Simulation summary

[r²SCAN] ZrB2 (space group P6/mmm, #191), bound Cl–vacancy pair, with the vacancy on the Zr site,, Cl adjacent to 4 B and 2 Zr: closest Cl-B contact = 1.96 Å, closest Cl-Zr contact = 2.48 Å, distance from Cl to the nearest ideal Zr lattice site (vacant) = 0.85 Å